B4 ZnO, In–vacancy defect pair (In$_{\mathrm{Zn}}$–Va$_{\mathrm{Zn}}$), charge 0, spin 1/2, about C1 symmetry, nucleus: Zn with 4 O at 1.92 to 2.01 Å, 2.01 Å from the atom with the most spin by r2SCAN on HSE06 geometries (remark: the isotropic part lacks core polarization) -> isotropic hyperfine coupling constant of ⁶⁷Zn -17.7 MHz, axial hyperfine parameter b(⁶⁷Zn) (where A∥ = a + 2b) 2.77 MHz
ZnGaInO$_{4}$ (space group P2/m), Ga interstitial, Ga and Zn ordered in rows, charge +2, spin 1/2, about Cs symmetry, nucleus: Zn with 5 O at 1.93 to 2.14 Å, 4.81 Å from the atom with the most spin, mean of 2 alike by DD-PBE0 on HSE06 geometries (remark: this charge is never the stable one; the isotropic part lacks core polarization) -> isotropic hyperfine coupling constant of ⁶⁷Zn 7.64 MHz, axial hyperfine parameter b(⁶⁷Zn) (where A∥ = a + 2b) 0.27 MHz